According to DFT-r2SCAN, hexagonal AlN (P63mc) with Te substituting for 6.25% of the N atoms (3.0×10²¹ cm⁻³) (neutral dopants in a periodic supercell, undoped r2SCAN lattice parameters, without SOC) (remark: not checked against measurements; the structure may be peculiar to so small a cell) has a calculated centroid of the lowest majority-spin in-gap impurity band above the VBM of 0.26 eV, a calculated bottom of the lowest majority-spin dopant-induced band in the gap, with respect to the VBM of -0.09 eV, a calculated top of the lowest majority-spin impurity-derived gap band above Ev of 1.33 eV, an occupancy f of the lowest majority-spin impurity band (IB) in the gap of 100 %, a share on Te of the lowest majority-spin impurity band in the gap of 43 % and a localisation on the atoms neighbouring Te of the lowest majority-spin in-gap impurity band of 8 %.
According to DFT-r2SCAN, MgZnO₂ (Pmc2₁) with 12.5% Sb substitution for Zn (2.6×10²¹ cm⁻³) (ordered alloy, periodic neutral dopants, undoped r2SCAN lattice, site symmetry m, no SOC) (remark: not checked against measurements; the host is distorted throughout the cell; another form is close in energy, and other methods may prefer it) has a calculated centroid of the lowest majority-spin in-gap impurity band above the VBM of 0.96 eV, a calculated bottom of the lowest majority-spin dopant-induced band in the gap, with respect to the VBM of 0.63 eV, a calculated top of the lowest majority-spin impurity-derived gap band above Ev of 1.06 eV, an occupancy f of the lowest majority-spin impurity band (IB) in the gap of 100 %, a share on Sb of the lowest majority-spin impurity band in the gap of 23 % and a localisation on the atoms neighbouring Sb of the lowest majority-spin in-gap impurity band of 60 %.
At the TASK on r2SCAN+rVV10 geometries level, 2H-MoSe₂ (space group P63/mmc) with Mn replacing 4.17% of the Mo atoms (6.7×10²⁰ cm⁻³) (bulk layered host, neutral dopants in periodic supercell geometry, lattice held at undoped r2SCAN+rVV10 values, site sym. mm2, w/o SOC) (remark: not checked against measurements; another form is close in energy, and other methods may prefer it; the valence band edge is ill-defined) shows a calculated centroid of the lowest majority-spin in-gap impurity band above the VBM of 0.21 eV, a calculated bottom of the lowest majority-spin dopant-induced band in the gap, with respect to the VBM of 0.14 eV, a calculated top of the lowest majority-spin impurity-derived gap band above Ev of 0.24 eV, an occupancy f of the lowest majority-spin impurity band (IB) in the gap of 100 %, a share on Mn of the lowest majority-spin impurity band in the gap of 8 % and a localisation on the atoms neighbouring Mn of the lowest majority-spin in-gap impurity band of 13 %.
At the TASK on r2SCAN geometries level, AlN (P63mc) with Te on 2.78% of the N sites (1.3×10²¹ cm⁻³) (periodic array of neutral dopants, at the undoped r2SCAN lattice, site symmetry m, no spin-orbit coupling) (remark: not checked against measurements; the valence band edge is ill-defined) shows a calculated centroid of the lowest majority-spin in-gap impurity band above the VBM of 0.59 eV, a calculated bottom of the lowest majority-spin dopant-induced band in the gap, with respect to the VBM of 0.20 eV, a calculated top of the lowest majority-spin impurity-derived gap band above Ev of 1.04 eV, an occupancy f of the lowest majority-spin impurity band (IB) in the gap of 100 %, a share on Te of the lowest majority-spin impurity band in the gap of 41 % and a localisation on the atoms neighbouring Te of the lowest majority-spin in-gap impurity band of 7 %.
At the DFT-r2SCAN level, Mo-substituted rutile GeO₂ (P42/mnm) ([Mo] = 2.2×10²¹ cm⁻³, 6.25% of Ge sites) (neutral dopants in a periodic supercell, undoped r2SCAN lattice parameters, without SOC) (remark: not checked against measurements) shows a calculated centroid of the lowest majority-spin in-gap impurity band above the VBM of 1.04 eV, a calculated bottom of the lowest majority-spin dopant-induced band in the gap, with respect to the VBM of 0.93 eV, a calculated top of the lowest majority-spin impurity-derived gap band above Ev of 1.12 eV, an occupancy f of the lowest majority-spin impurity band (IB) in the gap of 100 %, a share on Mo of the lowest majority-spin impurity band in the gap of 79 % and a localisation on the atoms neighbouring Mo of the lowest majority-spin in-gap impurity band of 7 %.
According to LAK on r2SCAN geometries, V-doped β-Ga₂O₃ (C2/m, 1.67% of Ga sites substituted, 6.3×10²⁰ cm⁻³) (neutral dopant in a periodic supercell, site coordinated by 6 O, undoped r2SCAN lattice parameters, without SOC) (remark: not checked against measurements) has a calculated centroid of the lowest majority-spin in-gap impurity band above the VBM of 1.95 eV, a calculated bottom of the lowest majority-spin dopant-induced band in the gap, with respect to the VBM of 1.95 eV, a calculated top of the lowest majority-spin impurity-derived gap band above Ev of 1.95 eV, an occupancy f of the lowest majority-spin impurity band (IB) in the gap of 100 %, a share on V of the lowest majority-spin impurity band in the gap of 87 % and a localisation on the atoms neighbouring V of the lowest majority-spin in-gap impurity band of 7 %.